First-principles data

crystal & case & theory & remark & result \\
\hline
bare Cu(111) & reaction [C3H6Cl2Si]H* + RuO4 → [C3H6Cl2Si]ORuO2(OH)* at a full inhibitor layer of trichloro(propyl)silane (bound by Si(nPr)Cl3 → SiC3H7Cl2* + Cl*; 2.0 per nm²), 1.48 nm² cell & r²SCAN+rVV10 & an unconfirmed saddle & TS bond length of the reacting H–O pair 1.08 Å; TS bond length of the reacting C–O pair 2.45 Å; TS bond length of the reacting C–H pair 1.61 Å \\
amorphous SiO2 with 4.1 OH per nm² & reaction O-H* + RuO4 → O-RuO3(OH)* at a full inhibitor layer of trimethoxy(phenyl)silane (bound by SiPh(OMe)3 + H* → SiC8H11O2* + CH4O; 2.1 per nm²), 1.45 nm² cell & r²SCAN+rVV10 & one patch of a glass that a learned potential made; the slab has a lower form & reacting H-O distance at the transition state, shortest of 4 1.09 Å; transition-state H···O separation, maximum of 4 reacting pairs 1.37 Å; TS bond length of the reacting Ru–O pair 2.19 Å \\